DFT (PBEsol) run on moly disilicide, [1-10]-oriented step edge on the (110) face, C11b structure, unreconstructed, one layer high, from the vicinal (2 2 -1) surface with terraces 15.6 Å wide, third lowest-energy edge termination in PBEsol at midway chemical potentials, whose least coordinated atom is Mo with 5 neighbours, with 1 fewer Si atom per period than the crystal and its terraces would have, for the Mo atom with 5 neighbours within 3.13 Å finished: outward displacement from the bulk site (normal to the vicinal surface) = -0.12 Å, mean change in its bond lengths from the bulk = -3.9 %, centre of its occupied d states (relative to the Fermi level) = -1.92 eV
DFT (r2SCAN) run on amorphous InGaZnO4 (cooled at 270 K/ps), O atom (bonded to 2 In and 2 Zn; 3.34 Å from the defect) at an O vacancy holding two H (charge 0; as two H on metals; the missing O was bonded to 2 Ga and 1 Zn; nearest metals Zn at 1.8 Å, Ga at 2.0 Å, Ga at 2.2 Å, In at 3.6 Å and Zn at 3.7 Å) (remark: not checked against measurements; a learned potential made the glass; includes a lasting rearrangement of the glass; with the core hole its sign may differ) finished: initial-state O 1s binding-energy shift (relative to its element's mean in the defect-free film) = -0.21 eV, initial-state O 1s binding-energy shift (relative to the same atom without the defect) = -0.02 eV
ωB97M-V//ωB97X-D3(BJ) run on gaseous MoCp(allyl)(CO), name: (allyl)(carbonyl)(cyclopentadienyl)molybdenum (remark: a ground state's spin is unsure) finished: Mo 4d share of the orbital emptied by vertical ionization = 73 %, C 2p share of the orbital emptied by vertical ionization = 14 %, O 2p share of the orbital emptied by vertical ionization = 7 %, root-mean-square radius of the orbital emptied by vertical ionization = 1.6 Å
r2SCAN+rVV10 run on unpassivated silicon (100) in the p(2×2) tilted-dimer structure, surface Si atom (bonded to 2 Si, and to P of the adsorbate; 0.4 Å below the adsorbate-free surface's top heavy atom) beside reacted PCl3 (split into P (on Si) and 3 × Cl (on Si)), adsorption density 0.85 nm⁻² (remark: other products may be lower) finished: shortest bond length Si-Si = 2.30 Å, longest bond length Si-Si = 2.35 Å, bond length Si-P (to the adsorbate) = 2.13 Å
DFT (r2SCAN) run on wurtzite GaN [P63mc], P on N's site next to interstitial N, in its lowest form at each charge (remark: not checked against measurements) finished: lowest principal value of the elastic dipole (positive if it expands the crystal) (charge 0) = 22.6 eV, middle principal value of the elastic dipole (positive if it expands the crystal) (charge 0) = 25.7 eV, highest principal value of the elastic dipole (positive if it expands the crystal) (charge 0) = 32.5 eV
r2SCAN+rVV10 run on ZrO2 in the monoclinic P21/c phase with cation-site fractions of 6.25% La and 3.12% Ti and a compensating O-site vacancy fraction of 1.56%, zero pressure, one Zr29La2TiO63 SQS (remark: not checked against measurements) finished: Hill bulk modulus = 158 GPa, Hill shear modulus = 84 GPa
LC-ωPBE-D3(BJ)/SMD//B3LYP-D4 with no outer waters run on aqueous conversion of [TaCl2(OH)4]⁻ (octahedral, singlet) to [TaOCl2(OH)2(H2O)]⁻ (octahedral, singlet), stoichiometry completed with H₂O(l) (remark: not checked against measurements) finished: standard Gibbs energy change at 25 °C = 9.5 kJ/mol
DFT (r2SCAN) run on alpha-quartz SiO2 [P3221], C on Si's site next to P on Si's site, charge +1, atom: C with 3 O at 1.28 to 1.29 Å, part of the defect finished: Bader charge of C (ground state) = 2.42 e
B2GP-PLYP-D3(BJ)//ωB97X-D3(BJ) run on gas-phase electron-impact dissociative ionization e + ZnHI → ZnH⁺ + I + 2e (remark: not checked against measurements) finished: thermochemical threshold energy at 0 K = 11.26 eV
r2SCAN+rVV10 run on (111) slab in vacuum with 8 cation layers cleaved from bulk cubic HfO2 (space group P-43m), clean surface, symmetry-constrained (remark: not checked against measurements) finished: energy of the crystal that it was cut from relative to the bulk monoclinic (P21/c) phase = 152.1 meV per cation
r2SCAN-D4//ωB97X-D3(BJ) run on the gas-phase dissociative electron attachment e⁻ + Mo(OH) → Mo⁻ + OH (remark: not checked against measurements) finished: thermochemical threshold energy at 0 K = 3.21 eV
DFT (r2SCAN) run on Nb at a Σ = 11 (332)[1-10] symmetric tilt GB in body-centred cubic Mo, one segregated atom for every 0.93 nm² of boundary (remark: only its sign was checked against measurements) finished: Rice-Wang change in the work of separation per solute atom (negative if embrittling) (solute left where the cleavage finds it) = 0.14 eV, change in the work of separation per area (solute left where the cleavage finds it) = 0.02 J/m²